Calculations on rhombohedral Y₉Al₅S₂₁ (space group R3) with r²SCAN, Reuss's bound at 300 K yield a Reuss bulk modulus at 300 K by r2SCAN of 63.5 GPa.

Calculations on tetragonal Si₃C (space group P4̄m2) with r²SCAN, Reuss's bound at 300 K yield a Reuss bulk modulus at 300 K by r2SCAN of 128.7 GPa.

Experimentally, Fe3Al (Fm-3m) has a bulk modulus of 136 GPa (298 K, isothermal). With r²SCAN, Reuss's bound at 300 K, we obtain for L12 Fe₃Al a Reuss bulk modulus at 300 K by r2SCAN of 155.6 GPa.

Calculations on monoclinic Mn₂VO₅ (space group C2/c) with r²SCAN, Reuss's bound at 300 K yield a Reuss bulk modulus at 300 K by r2SCAN of 111.0 GPa.

Calculations on trigonal Pd₅Al₆ (space group P3̄m1) with r²SCAN, Reuss's bound at 300 K yield a Reuss bulk modulus at 300 K by r2SCAN of 145.0 GPa.

With r²SCAN, Reuss's bound at 300 K, we obtain for orthorhombic BaY₂O₄ (space group Pnma) a Reuss bulk modulus at 300 K by r2SCAN of 118.8 GPa.

Calculations on δ-NiIn with r²SCAN, Reuss's bound at 300 K yield a Reuss bulk modulus at 300 K by r2SCAN of 125.9 GPa.

With r²SCAN, Reuss's bound at 300 K, we obtain for orthorhombic ScTi₃N₄ (space group Cmmm) a Reuss bulk modulus at 300 K by r2SCAN of 262.1 GPa.

With r²SCAN, Reuss's bound at 300 K, we obtain for monoclinic Mg₂ZrO₄ (space group C2/m) a Reuss bulk modulus at 300 K by r2SCAN of 132.9 GPa.

Calculations on orthorhombic CaFeOSe (space group Pnma) with r²SCAN, Reuss's bound at 300 K yield a Reuss bulk modulus at 300 K by r2SCAN of 62.4 GPa.

With r²SCAN, Reuss's bound at 300 K, we obtain for SrCa3O4 (space group R-3m) a Reuss bulk modulus at 300 K by r2SCAN of 104.0 GPa.

Calculations on Al2Si2O7 (space group C2/c) with r²SCAN, Reuss's bound at 300 K yield a Reuss bulk modulus at 300 K by r2SCAN of 135.3 GPa.